Computed values

Calculations on a (100) slab of Li₂AgSn (F4̄3m) (top layer LiSn, then LiAg) with r2SCAN meta-GGA yield a work function of 4.01 eV.
Calculations on Ag₂RhCl₆ (R3̄) with r2SCAN+rVV10 yield a nearest neighbours (Rh–Cl) of 2.34 Å and a nearest neighbours (Ag–Cl) of 2.67 Å.